DFT results

Formula	System	Method	Computed E_gap [eV]
zinc-blende CGe	+2% equibiaxial strain in (001)	GGA-PBEsol	1.2